DFT results

ligand-exchange pathway from WOCl4 + AlI3 to WOCl3I + AlClI2 in the gas phase; ωB97M-V//ωB97X-D3(BJ) (remark: not checked against measurements); heat of reaction ΔH at 298 K 0.1 kJ mol⁻¹; reaction Gibbs free energy (T = 100 °C, p = 1 bar) -8.7 kJ mol⁻¹; reaction Gibbs free energy (T = 200 °C, p = 1 bar) -11.1 kJ mol⁻¹; reaction Gibbs free energy (T = 300 °C, p = 1 bar) -13.6 kJ mol⁻¹; reaction Gibbs free energy (T = 400 °C, p = 1 bar) -16.1 kJ mol⁻¹
the reaction IrHF5* + H* → IrF5* + H2* on Al/Ir-terminated IrAl(110); RPBE//rev-vdW-DF2 (remark: this method puts whole depositions too far uphill); reaction energy at infinite separation of the adsorbed species 0.08 eV
non-crystalline InGaZnO4 formed by cooling at 3 kelvin per picosecond, O atom (neighbours Ga at 1.80 Å (which has 4 O), Zn at 1.99 Å (4 O), In at 2.16 Å (6 O)), quenched structure 2, no defects, broadening of 1 eV, energy axis shifted so the ZnO peak matches experiment; r2SCAN with a full core hole (remark: not checked against measurements; a learned potential made the glass); X-ray absorption cross-section σ at O K-edge peak 1 of 3 1.17 Mb; O K-edge absorption cross section at the 2nd of 3 peaks 0.82 Mb; O K-edge absorption cross section at the 3rd of 3 peaks 0.41 Mb
α-phase Al2O3(0001) surface after hydroxylation, with an areal density of bridging OH of 15.3 nm⁻², reaction O-H* + SiH3(NSi2H6) → O-SiH3* + disilazane (first ligand exchange), lateral cell area of 1.37 nm²; rev-vdW-DF2//r2SCAN+rVV10 (remark: r2SCAN+rVV10 missed its lab check on barriers); barrier height referenced to the adsorbed state 0.82 eV; TS energy vs. separated reactants 0.27 eV; reverse activation energy from the adsorbed products 1.40 eV; overall activation energy, largest rise from any state to a later one, with desorption included 0.82 eV
Mo (110), bare, reaction Mo(C6H6)2 → C12H11Mo* + H* (by C-H scission) at a full inhibitor layer of (dimethylamino)trimethylsilane (bound by SiMe3(NMe2) → SiC5H14N* + ½ H2; 2.0 per nm²), slab cell with a surface area of 1.54 nm²; r2SCAN+rVV10 (remark: an unconfirmed saddle; the inhibitors move aside, over an unknown barrier); dTS(C–H), reacting atoms 1.49 angstrom; dTS(H–Mo), reacting atoms 1.83 angstrom; dTS(C–Mo), reacting atoms 2.19 angstrom
saddle point for the gas-phase AlH(CH3)2 + SiH4 → AlH(SiH3)(CH3) + CH4 silylation reaction, along the singlet reaction coordinate; ωB97X-D3(BJ); distance between the H and C atoms of the bond being made 1.51 angstrom; H–C Mayer bond order (forming bond) 0.32
a-In–Ga–Zn–O with cation ratio In:Ga:Zn = 4:1:1, O atom (bonded to 2 In and 2 Zn; 3.85 Å from the defect) at interstitial H (charge -1; as a hydroxyl; nearest metals Ga at 2.3 Å, In at 2.4 Å, In at 2.6 Å, Zn at 2.7 Å and In at 2.7 Å); r2SCAN (remark: such values missed their lab check; a learned potential made the glass; metals trap two of the electrons, and in HSE06 such forms are almost never as stable as charge +1); nuclear quadrupole coupling constant C_Q of ¹⁷O 1.85 MHz; η (EFG) 0.56
the reaction H2O* + Cl* → HCl* + OH* on Si-terminated C54-TiSi2(111); optB88-vdW//rev-vdW-DF2 (remark: the same calculation in rev-vdW-DF2 missed its lab check); activation barrier with respect to the separately adsorbed reactants 0.30 eV
NH2/H-terminated AlN(10-10), with one NH2 per surface Al and one H per surface N, reaction N-H* + ZnEt2 → N-ZnEt* + C2H6 (first ligand exchange), lateral cell area of 0.93 nm²; RPBE//r2SCAN+rVV10 (remark: r2SCAN+rVV10 missed its lab check on barriers); barrier height referenced to the adsorbed state 1.05 eV; TS energy vs. separated reactants 1.60 eV; reverse activation energy from the adsorbed products 1.92 eV; overall activation energy, largest rise from any state to a later one, with desorption included 1.60 eV
intermediate of the gas-phase ligand exchange Ni(EtCp)2 + AlH3 → NiH(EtCp) + AlH2(EtCp), triplet state, old and new bonds both present; ωB97X-D3(BJ); length of the Ni–C bond that is cleaved in the reaction 2.20 angstrom; Ni–C Mayer BO (bond cleaved in the reaction) 0.82; length of the Al–H bond that is cleaved in the reaction 1.65 angstrom; Al–H Mayer BO (bond cleaved in the reaction) 0.59; d(Ni–H) for the bond formed by the reaction 1.64 angstrom; Mayer bond order of the Ni–H bond formed in the reaction 0.41
O_i in a supercell of m-HfO2(001) between TaC(001) electrode slabs, 2.1 Å from the outermost atomic plane of the electrode at interface 2, 7.5×10¹³ cm⁻²; HSE06 (remark: one site in one model; only its sign was checked against measurements); ΔSBH for electrons (positive = increase in effective work function) 0.16 eV
gas-phase reaction Si(CH3)3(OCH3) + SiF(OSiH3)3 → SiF(CH3)3 + Si(OCH3)(OSiH3)3, second reactant: a molecular model of a fluoride; surface modeled: silica; ωB97X-D3(BJ); newly formed Si–F bond distance in product 1 1.62 angstrom; MBO(Si–F) for the new bond in the first product 1.07; first product's Hirshfeld charge on silicon 0.45 e; newly formed Si–O bond distance in product 2 1.62 angstrom; MBO of the newly formed Si–O bond in product 2 1.24; Hirshfeld atomic charge of silicon at the reaction centre in the second product 0.60 e
gaseous GaH2(OH); PBE0-D3(BJ); Ga-H bond distance, center to ligand 1.540 angstrom; Ga-O bond distance, center to ligand 1.781 angstrom; intrinsic atomic orbital (IAO) charge of the central Ga atom 0.78 e; net atomic charge of the central gallium atom by Bader partitioning 1.39 e
a free-standing (010) film of 2 cation layers cut from polar orthorhombic (Pca21) Hf0.5Zr0.5O2, polar axis c, Hf and Zr in alternate planes, with 2 × (O replaced by 2 F) on each face per 27 Å² cell; r2SCAN+rVV10 (remark: not checked against measurements; it may have no barrier to the lower form; only metastable); average nearest-neighbour bond length in cation plane 1 counted inwards from the surface (mean of upper and lower faces) 2.087 angstrom
the gas-phase reaction InH2(SiH3) → InH(SiH3) + H; PBE0-D3(BJ) (remark: not checked against measurements); bond dissociation enthalpy, ΔH_298 280.9 kJ mol⁻¹; entropy of reaction, ΔS_rxn (T = 298 K, P = 1 bar) 101 J/(mol K)
a 6-atom Cu cluster on bare CoSi2(111), ending in a Si-Co-Si trilayer, lowest heaped or upright form; r2SCAN+rVV10; shortest Cu-Cu distance in the cluster 2.36 angstrom; d_min(Si_surf) 2.36 angstrom; Q_Bader of the cluster 0.12 e; cluster-projected net spin moment, Hirshfeld scheme 0.0 Bohr magnetons; cluster/support interaction energy with the isolated cluster kept at its adsorbed geometry (positive for attraction) 14.45 eV
LuPdIn (P-62m), r2SCAN structure; LAK; average Fermi velocity 5.50 ×10⁵ m/s
(-111)-oriented monoclinic HfO2 after surface hydroxylation (2.3 × 10¹⁴ terminal and 2.3 × 10¹⁴ bridging OH groups/cm²), Hf atom (in Cl2Hf; bonded to 2 Cl, and to 2 O of the surface) of the adsorbed product of the step O-H* + O-HfCl3* → (O)2HfCl2* + HCl (earlier: HfCl4 binds at O-H and loses Cl as HCl), coverage 0.76 × 10¹⁴ cm⁻²; PBEsol ΔSCF on r2SCAN+rVV10 geometries (remark: not checked against measurements; the product may have lower forms; less sure for a transition metal in a compound); Hf 4f7/2 BE shift from Hf with 4 bonded Cl neighbors in HfCl4 vapor -2.51 eV
gas-phase dissociative ionization e⁻ + SiMe(SiH3) → SiMe + SiH3⁺ + 2 e⁻; PBE0-D3(BJ)//ωB97X-D3(BJ) (remark: not checked against measurements); thermodynamic threshold energy at 0 K 10.75 eV
Si(100)-(2×1), with one H on each dimer atom, band of the twist of CH2 bonded to C and Si (mixed with the rock of CH3 bonded to C; the lower in wavenumber of 2 such; one mode per cell) at the reacting site after the step Si-H* + Si(nPr)(OMe)3 → Si-Si(nPr)(OMe)2* + MeOH, 1.2 nm² cell; PBEsol (remark: not checked against measurements; the product may have lower forms; rough, from few k-points); sum of the two in-plane components of the infrared intensity per cell 13 km/mol
Ge-Ge bond cleavage in GeHF2-GeH3 (a cluster model of germanium) by HF2⁻ in aqueous solution, 3 additional explicit H₂O, etchant at 1 mol L⁻¹, associative reaction path; PBE0-D3(BJ)/SMD//B3LYP-D4 (remark: this method missed its lab check; no saddle was found, so a constrained structure stands in for it); free energy of TS1 (Ge–F formation with H transfer) relative to the isolated reactants at 25 °C 31.4 kJ mol⁻¹
IrF6 as a crystalline solid, Pnma molecular crystal, 4 f.u. per primitive cell; r2SCAN+rVV10//rev-vdW-DF2 (remark: the same calculation in rev-vdW-DF2 missed its lab check on differences between like compounds; melting and decomposition are ignored); decimal logarithm of the saturated vapour pressure in Pa at -150 °C -8.8; decimal logarithm of the saturated vapour pressure in Pa at -100 °C -2.4; decimal logarithm of the saturated vapour pressure in Pa at -50 °C 1.1; decimal logarithm of the saturated vapour pressure in Pa at 25 °C 4.1; sublimation temperature T_sub at a vapour pressure of 1 mmHg 244 K
first intermediate in the aqueous cleavage of the Ge-N bond of Ge(OH)3-NHGeH3 (a cluster model of germanium oxynitride) by F⁻, 3 further explicit waters, etchant at 1 mol/L, associative path; at this point: adduct; B3LYP-D4/C-PCM; germanium–nitrogen separation along the bond to the leaving group 1.846 angstrom; d(Ge–F) of the new bond 1.967 angstrom; entering group–reaction centre–leaving group bond angle 87 °
non-crystalline In-Ga oxide of metal composition In:Ga = 1:1, Ga atom (bonded to 4 O; 2.98 Å from the defect) at interstitial H (charge -1; as a hydroxyl; nearest metals In at 2.4 Å, Ga at 2.5 Å, In at 2.5 Å, In at 2.7 Å and Ga at 3.0 Å); r2SCAN (remark: not checked against measurements; a learned potential made the glass; metals trap two of the electrons, and in HSE06 such forms are almost never as stable as charge +1; includes a lasting rearrangement of the glass; without the cell's charged background, about 0.2 eV higher per unit of positive charge; with the core hole its sign may differ); Ga 1s binding energy shift without final-state effects, relative to the Ga average in the defect-free film -0.03 eV; Ga 1s BE shift (initial state only, same atom, defective minus pristine) -0.11 eV